First-principles data

We ran DFT-r2SCAN on ScMg4Hf3Ir8 [Pm-3m] and found that its net moment is 0.00 μB/atom. We ran Boltzmann equation in PET-OMat, on a structure that the potential relaxed and DFT didn't on EuTa2WS6 [R32] (temperature: 300) and found that its share of the lattice thermal conductivity that is tunnelling between modes at 300 K by the Boltzmann equation in a learned potential is 0.65 %, its share of the heat-carrying phonons' scattering that is by four-phonon collisions at 300 K by the Boltzmann equation in a learned potential is 8.8 %, its free path beyond which half of the heat is carried at 300 K by the Boltzmann equation in a learned potential is 60.0 nm, its lattice thermal conductivity along a at 300 K by the Boltzmann equation in a learned potential is 11.92 W/(m K), its lattice thermal conductivity along b at 300 K by the Boltzmann equation in a learned potential is 11.92 W/(m K) and its lattice thermal conductivity along c at 300 K by the Boltzmann equation in a learned potential is 3.85 W/(m K). When C10H8B2F2 [P-1] is calculated with r2SCAN+D4, the bulk modulus is 9 GPa. We ran DFT-r2SCAN on RhGa6 [C2/c] and found that its net moment is 0.00 μB/atom. When Ru2ZrGe [Fm-3m] is calculated with HSE06 with spin-orbit coupling where it matters, over all directions, the mean electron mass is 0.86 m_e. We ran DFT-PBEsol on YSb [Cmcm] and found that its shear modulus is 25 GPa and its Young's modulus is 67 GPa. We ran DFT-r2SCAN on Li2LaAlSe4 [I-42m] (remark: without LO-TO splitting) and found that its top optical phonon is 366 cm-1. When TaMoN [P4/nmm] is calculated with phonons alone in PBEsol, at 300 K, with spin-orbit coupling, the phonon-limited resistivity at 300 K, with spin-orbit coupling is 11.57 μΩ cm and the mean free path of electrons at 300 K, with spin-orbit coupling is 16.4 nm. When Na2Ca2N [P-3m1] is calculated with DFT-r2SCAN, the resistivity at 300 K of a square wire 8 nm wide in r2SCAN, with any correction for spin-orbit coupling is 14.8 μΩ cm, the Drude lifetime of the electrons at 300 K in r2SCAN, with any correction for spin-orbit coupling is 49.1 fs, the phonon-limited resistivity at 77 K by Ziman's formula in r2SCAN, with any correction for spin-orbit coupling is 0.95 μΩ cm, the plasma energy in r2SCAN, with any correction for spin-orbit coupling is 4.06 eV, the rise of the phonon-limited resistivity with temperature at 300 K in r2SCAN, with any correction for spin-orbit coupling is 0.370 % per K and the ratio of the highest to the lowest resistivity by direction is 143.05. We ran DFT-r2SCAN on HgVO3 [P-1] and found that its bulk modulus is 38 GPa. When HfAs2S2 [R-3m] is calculated with r2SCAN+rVV10, the volume is 24.2 Å³/atom. When HgGa2Si6S2 [P-3m1] is calculated with DFT-HSE06, the complexity factor of the electrons in HSE06 is 4.4, the electron mass in HSE06, in the lightest direction is 0.30 mₑ, the electron mass in HSE06, in the heaviest direction is 0.39 mₑ, the least vertical distance from the electrons' band to the next, near its edge, in HSE06 is 0.04 eV, the assured complexity factor of the electrons in HSE06 is 1 and the assured density-of-states mass of the electrons in HSE06 is 0.23 mₑ.